1. hexagonal Mg6SeS5 (P-62m, no. 189): PBEsol formation energy -1.43 eV/atom
2. monoclinic In2Ga2S5Se (C2, no. 5), under uniaxial strain of -1.5% in the [100] direction: HSE06 calculated band gap 1.02 eV